DFT results

1. LaScP (I4/mmm), (100) surface, 6.3 Å film: DFT-r2SCAN work function 3.00 eV
2. YZrB4 (P6/mmm), (11-20) surface, 9.6 Å film: DFT-PBEsol work function 3.40 eV